Calculated properties

The (100) surface of ThTlTe2Br (P21/m) (9.1 Å film) was studied in PBEsol, where its IP equals 5.75 eV.